DFT results

* Si4GeC3 [P-43m]: DFT-PBEsol (remark: doubtful: it includes the strain energy of another functional's geometry) mixing enthalpy with respect to F-43m SiGe and F-43m SiC 391.1 meV per atom
* Si2GeC [P-4m2]: DFT-PBEsol (remark: doubtful: the cell and its end members may not have kept one structure) mixing enthalpy with respect to F-43m SiGe and F-43m SiC 410.0 meV per atom